1. AlIn2Se2P2 in C2/m, #12: PBEsol (remark: without LO-TO splitting) ω_max(Γ) 320 1/cm
2. SrAu2Zn2 in Fmmm: HSE06 mean atomic volume 22 Å³ per atom